Simulation summary

Crystal & Space group & Method & Voigt–Reuss–Hill shear modulus [GPa] & Hill-averaged Young's modulus [GPa] & Poisson's ratio ν$_H$ in the Hill approximation & Polycrystalline longitudinal sound velocity [km/s] & Transverse acoustic velocity v$_T$ in polycrystalline form [km/s] & θ$_D$ from the mean sound velocity [K] \\
\hline
Ca$_2$BiNbO$_6$ & Amm2, #38 & SevenNet-0 (machine-learned potential) & 9.31 & 26.03 & 0.398 & 3.918 & 1.610 & 193.3 \\